Q: What does MS-B86bl give for C3H4I2O2 (P21/c)?
A: The calculated lowest direct band-gap energy E<sub>dir</sub> is 3.260 eV.

Task: estimate the HSE06 result for TlKGe<sub>2</sub>H<sub>6</sub> (Pm).
Answer: calculated lowest direct band-gap energy E<sub>dir</sub> 2.798 eV, G<sub>H</sub> 3.95 GPa, aggregate Young's modulus Y (VRH) 10.37 GPa, Poisson's ratio (Voigt–Reuss–Hill average) 0.312, polycrystalline P-wave velocity 1.985 km/s and transverse sound velocity v<sub>t</sub> of the polycrystalline aggregate 1.037 km/s